Computed values

formula; space group; system; functional; remark; distance from Ti to C (the 3 nearest C) [Å]; stretching force constant between Ti and C (the 3 nearest C) [eV/Å²]; distance from Ti to C (the 4th nearest C) [Å]; stretching force constant between Ti and C (the 4th nearest C) [eV/Å²]
4H-SiC; P63mc; Ti on Si's site, 4H polytype, quasi-cubic (k) Si site, neutral; DFT-HSE06; from a small supercell, whose images affect the defect strongly; 1.98; 12.6; 2.02; 11.0